Simulation summary

DFT-r2SCAN gives ordered Cd0.5Hg0.5S0.5Te0.5 (R3m) an atomic volume of 30.4 Å³/atom.

DFT-PBE predicts that ordered Hf0.5Zr0.5N (11-20) (P-6m2) (9.4 Å slab) has a work function φ of 3.75 eV.

DFT-PBEsol predicts that the (11-20) surface of geikielite (MgTiO3) (R-3) (5.1 Å film) has a surface energy γ of 1.26 J/m².

DFT-PBEsol gives Si substituting for Sb (next to 3 Ge and 1 Hg) in HgGeSb2 (R3m) (1 in 14) a density of states within about 0.4 eV of the Fermi energy of 0.349 states/eV per atom.